addition RuOF4(g) + NH3(g) → Ru(NH2)(OH)F4(g) by ωB97M-V//ωB97X-D3(BJ) (remark: not checked against measurements; spin-contaminated) -> ΔH‡(298 K) relative to separated reactants on the singlet surface 154.5 kJ/mol